Relaxed structures from a DFT study of the reaction Si-H* + SiH3(NiPr2) → Si-NiPr2* + SiH4 (ligand's swap with surface hydrogen) on Si(100)-(2×1), with one H on each dimer atom

They can include metastable forms, forms that only their symmetry keeps from distorting, and reference structures, such as a clean host or a free molecule. Many lattices were held, and may come from another functional. Learned potentials proposed many of the starting structures, and made any amorphous part.

A slab (6 C, 41 H, 1 N and 57 Si atoms), relaxed in r2SCAN+rVV10 with the first 32 atoms held:
105
Lattice="10.8715 0 0 0 10.8715 0 0 0 27.5" pbc="T T F"
H 0.806 0.806 6.005
H 6.239 0.804 6
H 1.912 1.912 6.005
H 7.35 1.914 6
H 3.524 3.524 6.005
H 8.957 3.522 6
H 4.63 4.63 6.005
H 10.068 4.632 6
H 0.804 6.239 6
H 6.242 6.242 6.005
H 7.348 7.348 6.005
H 1.914 7.35 6
H 3.522 8.957 6
H 8.959 8.959 6.005
H 4.632 10.068 6
H 10.066 10.066 6.005
Si 0 0 6.928
Si 5.436 0 6.928
Si 2.718 2.718 6.928
Si 8.154 2.718 6.928
Si 0 5.436 6.928
Si 5.436 5.436 6.928
Si 2.718 8.154 6.928
Si 8.154 8.154 6.928
Si 4.077 1.359 8.287
Si 9.513 1.359 8.287
Si 1.359 4.077 8.287
Si 6.795 4.077 8.287
Si 4.077 6.795 8.287
Si 9.513 6.795 8.287
Si 1.359 9.513 8.287
Si 6.795 9.513 8.287
Si 8.13 0.024 9.643
Si 5.461 2.694 9.641
Si 10.846 2.742 9.641
Si 8.177 5.411 9.641
Si 2.695 5.46 9.642
Si 0.022 8.133 9.642
Si 5.412 8.177 9.642
Si 2.74 10.848 9.641
Si 1.356 1.358 10.912
Si 4.08 4.078 10.912
Si 6.795 6.793 10.912
Si 9.512 9.515 10.917
Si 6.796 1.36 11.084
Si 9.509 4.075 11.082
Si 1.358 6.797 11.081
Si 4.076 9.514 11.08
Si -0.001 0.004 12.234
Si 2.717 2.719 12.219
Si 5.438 5.434 12.23
Si 8.15 8.153 12.225
Si 5.436 0 12.48
Si 8.153 2.717 12.491
Si 10.866 5.437 12.476
Si 2.717 8.157 12.481
Si 9.589 1.281 13.732
Si 3.996 1.437 13.712
Si 1.434 4.002 13.706
Si 6.718 4.155 13.732
Si 4.153 6.72 13.715
Si 9.433 6.872 13.717
Si 6.87 9.434 13.718
Si 1.282 9.591 13.724
Si 2.214 0.51 14.939
Si 0.515 2.219 14.935
Si 4.913 3.231 14.931
Si 3.216 4.934 14.927
Si 7.645 5.951 14.943
Si 5.938 7.648 14.938
Si 10.365 8.656 14.938
Si 8.66 10.354 14.938
H 2.606 0.137 16.33
H 0.16 2.624 16.327
H 5.258 2.854 16.331
H 2.837 5.306 16.323
H 8.03 5.591 16.34
H 5.555 8.021 16.33
H 10.741 8.269 16.329
H 8.288 10.726 16.332
H 7.687 2.134 16.847
H 10.62 0.405 17.382
H 9.018 2.873 17.746
C 7.953 2.634 17.785
H 7.4 3.577 17.84
H 5.829 0.908 18.039
H 6.723 9.555 18.137
C 10.837 0.123 18.416
H 10.8 9.904 18.483
H 0.985 0.439 18.654
H 8.873 8.835 18.932
N 8.437 0.521 18.979
C 6.117 1.422 18.96
C 7.607 1.736 18.972
H 5.546 2.351 19.013
Si 7.776 9.808 19.147
H 9.981 1.861 19.285
C 9.841 0.777 19.367
H 5.822 0.801 19.812
H 7.818 2.299 19.899
H 7.177 9.502 20.481
C 10.117 0.387 20.818
H 10.036 10.175 20.951
H 0.255 0.682 21.119
H 9.403 0.866 21.493

A slab (6 C, 41 H, 1 N and 57 Si atoms), relaxed in r2SCAN+rVV10 with the first 32 atoms held:
105
Lattice="10.8715 0 0 0 10.8715 0 0 0 27.5" pbc="T T F"
H 0.806 0.806 6.005
H 6.239 0.804 6
H 1.912 1.912 6.005
H 7.35 1.914 6
H 3.524 3.524 6.005
H 8.957 3.522 6
H 4.63 4.63 6.005
H 10.068 4.632 6
H 0.804 6.239 6
H 6.242 6.242 6.005
H 7.348 7.348 6.005
H 1.914 7.35 6
H 3.522 8.957 6
H 8.959 8.959 6.005
H 4.632 10.068 6
H 10.066 10.066 6.005
Si 0 0 6.928
Si 5.436 0 6.928
Si 2.718 2.718 6.928
Si 8.154 2.718 6.928
Si 0 5.436 6.928
Si 5.436 5.436 6.928
Si 2.718 8.154 6.928
Si 8.154 8.154 6.928
Si 4.077 1.359 8.287
Si 9.513 1.359 8.287
Si 1.359 4.077 8.287
Si 6.795 4.077 8.287
Si 4.077 6.795 8.287
Si 9.513 6.795 8.287
Si 1.359 9.513 8.287
Si 6.795 9.513 8.287
Si 8.135 0.024 9.646
Si 5.476 2.686 9.638
Si 10.842 2.734 9.643
Si 8.176 5.403 9.649
Si 2.694 5.462 9.632
Si 0.016 8.144 9.64
Si 5.414 8.179 9.634
Si 2.728 10.855 9.653
Si 1.318 1.343 10.94
Si 4.087 4.076 10.882
Si 6.795 6.802 10.908
Si 9.517 9.526 10.932
Si 6.819 1.364 11.096
Si 9.49 4.036 11.092
Si 1.354 6.803 11.059
Si 4.096 9.527 11.07
Si 2.724 2.718 12.176
Si 5.438 5.43 12.204
Si 8.149 8.17 12.227
Si 10.823 0.008 12.315
Si 10.853 5.427 12.424
Si 2.729 8.168 12.437
Si 5.473 0.001 12.485
Si 8.178 2.661 12.566
Si 1.435 4.016 13.628
Si 4.012 1.455 13.674
Si 6.707 4.156 13.717
Si 4.148 6.734 13.663
Si 9.425 6.843 13.669
Si 1.324 9.585 13.709
Si 6.915 9.454 13.762
Si 9.548 1.186 13.941
Si 2.251 0.527 14.906
Si 0.563 2.253 14.892
Si 4.848 3.294 14.881
Si 3.168 4.982 14.862
Si 7.631 5.953 14.921
Si 5.921 7.646 14.894
Si 10.487 8.524 14.901
Si 8.694 10.079 15.308
H 7.607 2.219 15.754
H 6.121 0.305 15.85
H 0.102 7.93 16.18
H 8.009 8.885 16.201
H 2.689 0.177 16.29
H 0.359 2.773 16.281
H 5.1 2.976 16.312
H 2.781 5.343 16.26
H 8.017 5.592 16.321
H 5.5 7.99 16.284
C 7.756 2.248 16.837
C 6.159 0.34 16.945
H 10.237 1.266 16.995
H 8.755 2.639 17.026
H 0.401 9.857 17.018
H 7.038 2.962 17.243
N 8.658 10.79 17.221
H 5.374 1.027 17.267
H 5.914 10.222 17.33
C 7.493 0.878 17.446
C 9.944 0.554 17.767
H 9.323 8.119 17.85
C 0.204 10.426 17.925
Si 8.285 9.149 18.039
H 6.906 8.619 18.093
H 1.114 0.111 18.16
H 7.418 0.974 18.535
H 0.023 9.724 18.744
H 9.092 2.148 19.048
C 9.791 1.314 19.086
H 10.772 1.731 19.33
H 8.481 9.618 19.453
H 9.501 0.649 19.901

A slab (6 C, 41 H, 1 N and 57 Si atoms), relaxed in r2SCAN+rVV10 with the first 32 atoms held:
105
Lattice="10.8715 0 0 0 10.8715 0 0 0 27.5" pbc="T T F"
H 0.806 0.806 6.005
H 6.239 0.804 6
H 1.912 1.912 6.005
H 7.35 1.914 6
H 3.524 3.524 6.005
H 8.957 3.522 6
H 4.63 4.63 6.005
H 10.068 4.632 6
H 0.804 6.239 6
H 6.242 6.242 6.005
H 7.348 7.348 6.005
H 1.914 7.35 6
H 3.522 8.957 6
H 8.959 8.959 6.005
H 4.632 10.068 6
H 10.066 10.066 6.005
Si 0 0 6.928
Si 5.436 0 6.928
Si 2.718 2.718 6.928
Si 8.154 2.718 6.928
Si 0 5.436 6.928
Si 5.436 5.436 6.928
Si 2.718 8.154 6.928
Si 8.154 8.154 6.928
Si 4.077 1.359 8.287
Si 9.513 1.359 8.287
Si 1.359 4.077 8.287
Si 6.795 4.077 8.287
Si 4.077 6.795 8.287
Si 9.513 6.795 8.287
Si 1.359 9.513 8.287
Si 6.795 9.513 8.287
Si 8.133 0.021 9.643
Si 5.469 2.684 9.643
Si 10.843 2.736 9.638
Si 8.171 5.418 9.649
Si 2.695 5.461 9.632
Si 0.019 8.135 9.64
Si 5.41 8.182 9.639
Si 2.745 10.849 9.649
Si 1.342 1.349 10.915
Si 4.08 4.077 10.89
Si 6.793 6.817 10.921
Si 9.512 9.516 10.922
Si 6.804 1.345 11.094
Si 9.495 4.053 11.077
Si 1.362 6.8 11.067
Si 4.102 9.526 11.092
Si 2.712 2.723 12.191
Si 5.435 5.433 12.206
Si 8.141 8.187 12.252
Si 10.862 10.865 12.254
Si 10.86 5.425 12.432
Si 8.161 2.681 12.512
Si 2.727 8.167 12.46
Si 5.48 10.858 12.53
Si 3.993 1.45 13.68
Si 1.422 4.01 13.666
Si 6.698 4.137 13.702
Si 4.16 6.736 13.68
Si 9.422 6.841 13.659
Si 1.29 9.571 13.722
Si 9.583 1.231 13.793
Si 6.948 9.457 13.853
Si 2.227 0.518 14.911
Si 0.529 2.229 14.911
Si 4.844 3.284 14.883
Si 3.175 4.982 14.875
Si 7.657 5.903 14.907
Si 5.956 7.604 14.933
Si 10.403 8.549 14.916
Si 8.764 10.332 15.209
H 6.055 0.595 15.518
H 7.712 2.492 16.121
H 10.869 7.928 16.183
H 2.651 0.174 16.301
H 0.207 2.659 16.305
H 5.103 2.972 16.309
H 2.804 5.344 16.276
H 8.063 5.49 16.282
H 5.533 7.892 16.337
C 6.053 0.291 16.571
H 5.9 10.083 16.627
H 0.402 10.167 16.7
N 8.509 10.768 16.904
H 5.197 0.782 17.04
C 7.578 2.202 17.17
C 7.322 0.7 17.288
H 8.179 7.808 17.509
H 10.011 1.235 17.584
H 6.735 2.771 17.567
H 8.47 2.514 17.716
C 10.837 10.168 17.7
C 9.649 0.225 17.822
H 10.572 9.142 17.965
H 7.136 0.47 18.341
H 0.751 10.512 18.377
H 6.573 6.378 18.632
Si 7.354 7.634 18.724
H 6.432 8.783 18.882
C 9.228 0.224 19.296
H 8.571 1.05 19.569
H 8.736 10.155 19.562
H 10.128 0.312 19.91
H 8.243 7.567 19.911

A slab (6 C, 41 H, 1 N and 57 Si atoms), relaxed in r2SCAN+rVV10 with the first 32 atoms held:
105
Lattice="10.8715 0 0 0 10.8715 0 0 0 27.5" pbc="T T F"
H 0.806 0.806 6.005
H 6.239 0.804 6
H 1.912 1.912 6.005
H 7.35 1.914 6
H 3.524 3.524 6.005
H 8.957 3.522 6
H 4.63 4.63 6.005
H 10.068 4.632 6
H 0.804 6.239 6
H 6.242 6.242 6.005
H 7.348 7.348 6.005
H 1.914 7.35 6
H 3.522 8.957 6
H 8.959 8.959 6.005
H 4.632 10.068 6
H 10.066 10.066 6.005
Si 0 0 6.928
Si 5.436 0 6.928
Si 2.718 2.718 6.928
Si 8.154 2.718 6.928
Si 0 5.436 6.928
Si 5.436 5.436 6.928
Si 2.718 8.154 6.928
Si 8.154 8.154 6.928
Si 4.077 1.359 8.287
Si 9.513 1.359 8.287
Si 1.359 4.077 8.287
Si 6.795 4.077 8.287
Si 4.077 6.795 8.287
Si 9.513 6.795 8.287
Si 1.359 9.513 8.287
Si 6.795 9.513 8.287
Si 8.13 0.024 9.642
Si 5.46 2.694 9.642
Si 10.848 2.741 9.642
Si 8.178 5.411 9.641
Si 2.696 5.458 9.642
Si 0.023 8.13 9.642
Si 5.413 8.177 9.641
Si 2.743 10.848 9.64
Si 1.361 1.359 10.912
Si 4.078 4.075 10.916
Si 6.795 6.793 10.911
Si 9.513 9.513 10.913
Si 6.796 1.361 11.083
Si 9.511 4.074 11.081
Si 1.359 6.794 11.08
Si 4.079 9.514 11.08
Si 0.004 0 12.226
Si 2.719 2.716 12.229
Si 5.44 5.432 12.229
Si 8.151 8.154 12.223
Si 5.437 0.002 12.482
Si 8.154 2.717 12.488
Si 10.869 5.432 12.478
Si 2.72 8.154 12.477
Si 9.594 1.277 13.72
Si 4.001 1.435 13.725
Si 1.432 3.998 13.718
Si 6.72 4.154 13.731
Si 4.155 6.72 13.712
Si 9.434 6.871 13.71
Si 6.873 9.437 13.719
Si 1.285 9.587 13.716
Si 2.213 0.501 14.939
Si 0.512 2.204 14.939
Si 4.917 3.236 14.938
Si 3.218 4.937 14.929
Si 7.645 5.955 14.936
Si 5.939 7.649 14.933
Si 10.37 8.652 14.93
Si 8.671 10.353 14.93
H 2.585 0.123 16.334
H 0.148 2.58 16.337
H 5.267 2.877 16.342
H 2.844 5.315 16.325
H 8.019 5.606 16.336
H 5.556 8.011 16.329
H 10.75 8.263 16.319
H 8.295 10.739 16.319
H 8.2 2.276 16.667
H 6.016 0.664 16.998
H 8.872 3.683 17.511
C 8.228 2.806 17.624
H 7.22 3.17 17.843
H 5.987 9.953 17.786
C 5.772 0.145 17.929
H 4.698 0.251 18.113
H 10.196 10.216 18.26
H 8.154 8.904 18.411
H 9.793 1.64 18.467
C 8.761 1.906 18.735
N 8.032 0.633 18.825
Si 8.916 10.042 18.992
C 6.585 0.707 19.093
H 6.334 1.769 19.194
H 9.405 3.564 19.984
C 8.808 2.651 20.07
C 6.209 0.023 20.405
H 7.804 2.944 20.393
H 9.255 9.651 20.392
H 6.415 9.819 20.357
H 5.142 0.141 20.614
H 9.247 2.024 20.85
H 6.777 0.439 21.241

A slab (6 C, 41 H, 1 N and 57 Si atoms), relaxed in r2SCAN+rVV10 with the first 32 atoms held:
105
Lattice="10.8715 0 0 0 10.8715 0 0 0 27.5" pbc="T T F"
H 0.806 0.806 6.005
H 6.239 0.804 6
H 1.912 1.912 6.005
H 7.35 1.914 6
H 3.524 3.524 6.005
H 8.957 3.522 6
H 4.63 4.63 6.005
H 10.068 4.632 6
H 0.804 6.239 6
H 6.242 6.242 6.005
H 7.348 7.348 6.005
H 1.914 7.35 6
H 3.522 8.957 6
H 8.959 8.959 6.005
H 4.632 10.068 6
H 10.066 10.066 6.005
Si 0 0 6.928
Si 5.436 0 6.928
Si 2.718 2.718 6.928
Si 8.154 2.718 6.928
Si 0 5.436 6.928
Si 5.436 5.436 6.928
Si 2.718 8.154 6.928
Si 8.154 8.154 6.928
Si 4.077 1.359 8.287
Si 9.513 1.359 8.287
Si 1.359 4.077 8.287
Si 6.795 4.077 8.287
Si 4.077 6.795 8.287
Si 9.513 6.795 8.287
Si 1.359 9.513 8.287
Si 6.795 9.513 8.287
Si 8.129 0.023 9.642
Si 5.46 2.693 9.641
Si 10.848 2.741 9.642
Si 8.177 5.412 9.641
Si 2.695 5.458 9.642
Si 0.022 8.131 9.642
Si 5.413 8.178 9.642
Si 2.743 10.848 9.641
Si 1.361 1.359 10.912
Si 4.078 4.074 10.913
Si 6.795 6.795 10.913
Si 9.51 9.512 10.915
Si 6.794 1.358 11.084
Si 9.509 4.074 11.08
Si 1.359 6.795 11.079
Si 4.079 9.516 11.081
Si 0 0.001 12.224
Si 2.722 2.714 12.229
Si 5.439 5.433 12.225
Si 8.149 8.154 12.231
Si 5.438 0 12.49
Si 8.152 2.716 12.484
Si 10.868 5.435 12.475
Si 2.72 8.156 12.475
Si 9.59 1.279 13.719
Si 4 1.434 13.731
Si 1.433 4.001 13.709
Si 6.717 4.152 13.724
Si 4.155 6.72 13.708
Si 9.435 6.869 13.716
Si 6.873 9.435 13.732
Si 1.281 9.587 13.712
Si 2.202 0.504 14.935
Si 0.51 2.212 14.93
Si 4.914 3.242 14.935
Si 3.215 4.941 14.924
Si 7.648 5.941 14.938
Si 5.942 7.637 14.937
Si 10.371 8.653 14.933
Si 8.674 10.356 14.939
H 2.552 0.121 16.334
H 0.152 2.598 16.326
H 5.265 2.9 16.343
H 2.84 5.318 16.32
H 8.024 5.569 16.334
H 5.55 7.981 16.334
H 10.757 8.268 16.322
H 8.31 10.747 16.33
H 6.041 0.687 16.81
H 8.654 2.301 17.065
H 5.802 9.942 17.487
C 5.621 0.135 17.655
H 4.538 0.293 17.668
H 7.142 2.906 17.756
C 8.2 2.731 17.964
H 8.666 3.703 18.155
H 9.797 9.823 18.374
H 7.612 8.829 18.455
H 10.416 1.238 18.551
N 7.725 0.505 18.937
C 6.25 0.593 18.966
H 6.015 1.657 19.096
Si 8.496 9.844 19.081
C 8.403 1.792 19.152
C 9.892 1.626 19.428
H 10.328 2.597 19.673
H 7.953 2.266 20.042
H 5.816 9.643 20.075
H 4.566 0.01 20.207
C 5.647 10.722 20.158
H 10.079 0.954 20.271
H 8.757 9.392 20.481
H 6.09 0.194 21.096

A slab (6 C, 41 H, 1 N and 57 Si atoms), relaxed in r2SCAN+rVV10 with the first 32 atoms held:
105
Lattice="10.8715 0 0 0 10.8715 0 0 0 27.5" pbc="T T F"
H 0.806 0.806 6.005
H 6.239 0.804 6
H 1.912 1.912 6.005
H 7.35 1.914 6
H 3.524 3.524 6.005
H 8.957 3.522 6
H 4.63 4.63 6.005
H 10.068 4.632 6
H 0.804 6.239 6
H 6.242 6.242 6.005
H 7.348 7.348 6.005
H 1.914 7.35 6
H 3.522 8.957 6
H 8.959 8.959 6.005
H 4.632 10.068 6
H 10.066 10.066 6.005
Si 0 0 6.928
Si 5.436 0 6.928
Si 2.718 2.718 6.928
Si 8.154 2.718 6.928
Si 0 5.436 6.928
Si 5.436 5.436 6.928
Si 2.718 8.154 6.928
Si 8.154 8.154 6.928
Si 4.077 1.359 8.287
Si 9.513 1.359 8.287
Si 1.359 4.077 8.287
Si 6.795 4.077 8.287
Si 4.077 6.795 8.287
Si 9.513 6.795 8.287
Si 1.359 9.513 8.287
Si 6.795 9.513 8.287
Si 8.13 0.024 9.642
Si 5.459 2.695 9.642
Si 10.848 2.74 9.641
Si 8.177 5.411 9.64
Si 2.696 5.459 9.643
Si 0.024 8.13 9.641
Si 5.412 8.177 9.641
Si 2.743 10.847 9.641
Si 1.361 1.358 10.912
Si 4.078 4.076 10.916
Si 6.793 6.791 10.911
Si 9.513 9.513 10.913
Si 6.794 1.36 11.083
Si 9.51 4.074 11.08
Si 1.36 6.795 11.081
Si 4.077 9.513 11.081
Si 0.005 -0.001 12.226
Si 2.718 2.716 12.228
Si 5.439 5.433 12.232
Si 8.149 8.153 12.22
Si 5.435 0.001 12.483
Si 8.153 2.718 12.487
Si 10.87 5.433 12.477
Si 2.72 8.154 12.482
Si 9.592 1.278 13.717
Si 3.998 1.435 13.724
Si 1.434 3.999 13.717
Si 6.717 4.152 13.732
Si 4.155 6.719 13.72
Si 9.431 6.869 13.707
Si 6.872 9.435 13.716
Si 1.285 9.589 13.722
Si 2.211 0.506 14.945
Si 0.506 2.21 14.937
Si 4.919 3.227 14.943
Si 3.22 4.932 14.934
Si 7.644 5.951 14.937
Si 5.941 7.652 14.939
Si 10.363 8.652 14.925
Si 8.666 10.356 14.927
H 2.59 0.131 16.34
H 0.127 2.596 16.33
H 5.277 2.855 16.342
H 2.84 5.309 16.328
H 8.029 5.594 16.335
H 5.568 8.032 16.334
H 10.733 8.26 16.317
H 8.316 10.74 16.325
H 7.774 2.321 16.952
H 6.033 0.384 17.439
H 10.742 10.838 17.447
C 7.878 2.678 17.981
H 8.259 3.702 17.952
H 9.799 1.842 18.268
H 6.88 2.718 18.433
H 9.015 9.325 18.421
C 10.76 10.521 18.494
H 0.516 9.629 18.563
N 8.382 0.396 18.749
Si 6.711 10.85 18.701
C 8.829 1.793 18.778
H 6.648 9.373 18.809
C 9.362 10.19 19.005
H 0.369 0.436 19.084
H 5.907 0.568 19.809
C 9.011 2.344 20.194
H 9.326 3.392 20.161
C 9.412 9.747 20.469
H 10.049 8.863 20.579
H 9.768 1.785 20.748
H 8.071 2.285 20.751
H 8.413 9.49 20.832
H 9.814 10.534 21.111

A slab (6 C, 41 H, 1 N and 57 Si atoms), relaxed in r2SCAN+rVV10 with the first 32 atoms held:
105
Lattice="10.8715 0 0 0 10.8715 0 0 0 27.5" pbc="T T F"
H 0.806 0.806 6.006
H 6.239 0.804 6
H 1.912 1.912 6.006
H 7.35 1.914 6
H 3.524 3.524 6.006
H 8.957 3.522 6
H 4.63 4.63 6.006
H 10.068 4.632 6
H 0.804 6.239 6
H 6.242 6.242 6.006
H 7.348 7.348 6.006
H 1.914 7.35 6
H 3.522 8.957 6
H 8.959 8.959 6.006
H 4.632 10.068 6
H 10.066 10.066 6.006
Si 0 0 6.928
Si 5.436 0 6.928
Si 2.718 2.718 6.928
Si 8.154 2.718 6.928
Si 0 5.436 6.928
Si 5.436 5.436 6.928
Si 2.718 8.154 6.928
Si 8.154 8.154 6.928
Si 4.077 1.359 8.287
Si 9.513 1.359 8.287
Si 1.359 4.077 8.287
Si 6.795 4.077 8.287
Si 4.077 6.795 8.287
Si 9.513 6.795 8.287
Si 1.359 9.513 8.287
Si 6.795 9.513 8.287
Si 8.13 0.024 9.643
Si 5.46 2.694 9.643
Si 10.849 2.741 9.642
Si 8.178 5.412 9.641
Si 2.696 5.458 9.643
Si 0.023 8.13 9.642
Si 5.413 8.178 9.642
Si 2.743 10.848 9.641
Si 1.362 1.359 10.913
Si 4.078 4.075 10.916
Si 6.795 6.794 10.912
Si 9.512 9.513 10.915
Si 6.795 1.36 11.084
Si 9.511 4.074 11.081
Si 1.359 6.794 11.081
Si 4.079 9.515 11.081
Si 0.004 0 12.226
Si 2.719 2.716 12.231
Si 5.44 5.433 12.228
Si 8.15 8.154 12.226
Si 5.437 0.001 12.486
Si 8.155 2.717 12.487
Si 10.869 5.433 12.478
Si 2.72 8.155 12.478
Si 9.594 1.278 13.719
Si 4.001 1.435 13.728
Si 1.432 3.999 13.719
Si 6.719 4.155 13.728
Si 4.155 6.72 13.713
Si 9.435 6.87 13.713
Si 6.873 9.437 13.724
Si 1.285 9.588 13.718
Si 2.211 0.503 14.943
Si 0.51 2.207 14.941
Si 4.918 3.237 14.938
Si 3.218 4.937 14.93
Si 7.646 5.95 14.938
Si 5.941 7.646 14.937
Si 10.371 8.652 14.931
Si 8.673 10.356 14.932
H 2.583 0.124 16.339
H 0.139 2.583 16.338
H 5.273 2.88 16.342
H 2.845 5.315 16.326
H 8.02 5.593 16.336
H 5.555 8.005 16.333
H 10.752 8.262 16.319
H 8.302 10.748 16.321
H 8.202 2.299 16.756
H 6.08 0.745 17.056
C 8.22 2.792 17.734
H 8.828 3.696 17.65
H 6.08 9.967 17.693
C 5.85 0.137 17.935
H 7.2 3.107 17.976
H 4.775 0.209 18.132
H 10.293 10.242 18.214
H 8.286 8.873 18.318
H 9.831 1.642 18.507
C 8.798 1.869 18.804
N 8.106 0.574 18.867
Si 9.026 9.999 18.949
C 6.661 0.598 19.144
H 6.392 1.641 19.353
H 9.425 3.5 20.097
C 8.851 2.57 20.162
H 6.53 9.591 20.231
H 9.39 9.545 20.324
C 6.304 10.652 20.383
H 7.847 2.828 20.514
H 5.235 10.727 20.603
H 9.321 1.927 20.911
H 6.865 0.125 21.255

A slab (6 C, 37 H, 1 N and 56 Si atoms), relaxed in r2SCAN+rVV10 with the first 32 atoms held:
100
Lattice="10.8715 0 0 0 10.8715 0 0 0 27.5" pbc="T T F"
H 0.806 0.806 6.005
H 6.239 0.804 6
H 1.912 1.912 6.005
H 7.35 1.914 6
H 3.524 3.524 6.005
H 8.957 3.522 6
H 4.63 4.63 6.005
H 10.068 4.632 6
H 0.804 6.239 6
H 6.242 6.242 6.005
H 7.348 7.348 6.005
H 1.914 7.35 6
H 3.522 8.957 6
H 8.959 8.959 6.005
H 4.632 10.068 6
H 10.066 10.066 6.005
Si 0 0 6.928
Si 5.436 0 6.928
Si 2.718 2.718 6.928
Si 8.154 2.718 6.928
Si 0 5.436 6.928
Si 5.436 5.436 6.928
Si 2.718 8.154 6.928
Si 8.154 8.154 6.928
Si 4.077 1.359 8.287
Si 9.513 1.359 8.287
Si 1.359 4.077 8.287
Si 6.795 4.077 8.287
Si 4.077 6.795 8.287
Si 9.513 6.795 8.287
Si 1.359 9.513 8.287
Si 6.795 9.513 8.287
Si 8.13 0.023 9.643
Si 5.463 2.69 9.643
Si 10.847 2.74 9.639
Si 8.176 5.412 9.643
Si 2.697 5.457 9.64
Si 0.022 8.131 9.641
Si 5.415 8.178 9.639
Si 2.742 10.849 9.643
Si 1.353 1.356 10.913
Si 4.08 4.074 10.911
Si 6.797 6.801 10.914
Si 9.511 9.513 10.915
Si 6.798 1.356 11.089
Si 9.503 4.062 11.08
Si 1.36 6.793 11.074
Si 4.091 9.52 11.08
Si 10.861 0.004 12.233
Si 2.718 2.713 12.22
Si 5.442 5.435 12.222
Si 8.148 8.164 12.235
Si 8.16 2.699 12.501
Si 10.866 5.424 12.46
Si 2.729 8.158 12.46
Si 5.455 10.864 12.5
Si 4.001 1.433 13.719
Si 1.425 3.996 13.7
Si 6.718 4.151 13.721
Si 4.157 6.727 13.7
Si 9.434 6.855 13.693
Si 1.297 9.59 13.692
Si 9.578 1.247 13.762
Si 6.904 9.446 13.766
Si 2.212 0.502 14.933
Si 0.513 2.207 14.93
Si 4.89 3.261 14.911
Si 3.197 4.955 14.905
Si 7.649 5.94 14.935
Si 5.944 7.639 14.933
Si 10.42 8.604 14.904
Si 8.71 10.316 15.07
H 6.948 1.2 15.825
H 0.042 8.113 16.222
H 2.587 0.118 16.327
H 0.169 2.603 16.329
H 5.211 2.94 16.328
H 2.83 5.324 16.305
H 8.033 5.565 16.329
H 5.547 7.982 16.331
N 8.289 10.749 16.684
C 7.252 0.912 16.845
H 8.649 2.567 16.96
H 5.608 10.38 17.004
H 8.989 8.11 17.33
H 0.061 10.054 17.311
C 6.009 0.369 17.546
C 7.8 2.167 17.521
H 5.231 1.135 17.601
H 7.03 2.94 17.581
C 8.845 10.202 17.933
H 10.497 0.726 18.053
H 7.446 8.556 18.067
C 8.526 8.72 18.11
C 10.331 10.518 18.097
H 8.134 1.955 18.542
H 6.233 0.053 18.569
H 8.327 10.728 18.742
H 8.896 8.356 19.074
H 10.701 10.146 19.057

A slab (6 C, 37 H, 1 N and 56 Si atoms), relaxed in r2SCAN+rVV10 with the first 32 atoms held:
100
Lattice="10.8715 0 0 0 10.8715 0 0 0 27.5" pbc="T T F"
H 0.806 0.806 6.005
H 6.239 0.804 6
H 1.912 1.912 6.005
H 7.35 1.914 6
H 3.524 3.524 6.005
H 8.957 3.522 6
H 4.63 4.63 6.005
H 10.068 4.632 6
H 0.804 6.239 6
H 6.242 6.242 6.005
H 7.348 7.348 6.005
H 1.914 7.35 6
H 3.522 8.957 6
H 8.959 8.959 6.005
H 4.632 10.068 6
H 10.066 10.066 6.005
Si 0 0 6.928
Si 5.436 0 6.928
Si 2.718 2.718 6.928
Si 8.154 2.718 6.928
Si 0 5.436 6.928
Si 5.436 5.436 6.928
Si 2.718 8.154 6.928
Si 8.154 8.154 6.928
Si 4.077 1.359 8.287
Si 9.513 1.359 8.287
Si 1.359 4.077 8.287
Si 6.795 4.077 8.287
Si 4.077 6.795 8.287
Si 9.513 6.795 8.287
Si 1.359 9.513 8.287
Si 6.795 9.513 8.287
Si 8.13 0.024 9.643
Si 5.462 2.691 9.643
Si 10.845 2.74 9.639
Si 8.175 5.415 9.644
Si 2.696 5.458 9.64
Si 0.021 8.131 9.641
Si 5.415 8.177 9.64
Si 2.743 10.848 9.642
Si 1.353 1.355 10.909
Si 4.08 4.075 10.911
Si 6.797 6.803 10.92
Si 9.51 9.512 10.916
Si 6.797 1.357 11.087
Si 9.503 4.067 11.078
Si 1.359 6.793 11.075
Si 4.089 9.518 11.079
Si 10.866 -0.001 12.23
Si 2.713 2.715 12.216
Si 5.441 5.433 12.226
Si 8.147 8.17 12.242
Si 8.157 2.706 12.495
Si 10.864 5.426 12.463
Si 2.727 8.157 12.462
Si 5.453 10.864 12.496
Si 9.584 1.26 13.743
Si 3.995 1.432 13.706
Si 1.424 3.996 13.702
Si 6.716 4.149 13.729
Si 4.157 6.727 13.702
Si 9.432 6.859 13.699
Si 1.294 9.583 13.699
Si 6.9 9.456 13.773
Si 2.213 0.499 14.928
Si 0.515 2.203 14.928
Si 4.883 3.25 14.908
Si 3.198 4.953 14.906
Si 7.647 5.942 14.937
Si 5.941 7.644 14.935
Si 10.409 8.611 14.915
Si 8.719 10.342 15.052
H 6.912 1.079 15.88
H 2.593 0.121 16.323
H 0.17 2.584 16.331
H 5.18 2.9 16.324
H 2.831 5.318 16.307
H 8.032 5.574 16.333
H 5.545 7.985 16.335
H 10.865 8.137 16.256
N 8.396 10.783 16.689
H 8.682 2.592 16.765
C 7.325 0.904 16.89
H 7.041 3.012 17.282
H 8.098 8.166 17.331
H 5.773 10.323 17.34
C 7.834 2.264 17.372
H 10.01 9.743 17.408
C 6.159 0.395 17.734
H 5.347 1.129 17.724
C 9.04 10.064 17.805
C 8.299 8.788 18.209
H 8.147 2.243 18.415
H 9.959 0.928 18.74
H 7.344 9.002 18.693
H 6.449 0.241 18.776
H 8.909 8.201 18.903
C 9.373 0.051 19.022
H 8.483 0.382 19.562
H 9.97 10.324 19.714
